DFT results

Compound; Space group; Case; Theory; Remark; sum of Fe atomic spin populations [electrons]; sum of Ga atomic spin populations [electrons]; sum of N atomic spin populations [electrons]; sum of P atomic spin populations [electrons]
wurtzite GaN; P63mc; Fe on Ga's site next to P on N's site, charge +1, spin 2, about C3v symmetry; r2SCAN on HSE06 geometries; may be spin-contaminated; 3.39; 0.14; 0.59; -0.12